DFT results

crystal & symmetry & system & method & computed electronic band gap [eV] \\
\hline
ordered Pt3Si1.5Ge0.5 & C2/m & - & HISS & 0.00 \\
NbRh5 & Cmmm & +1.2% biaxial strain in the (001) plane & HISS & 0.00 \\